Crystal	Symmetry	Case	Functional	D(E) averaged from about 0.2 eV below to about 0.2 eV above E_F [states/eV per atom]
Ni3AgCuIn3	Pmm2, no. 25	lattice parameters set to Ni3AgCuAl3 values	TM	0.425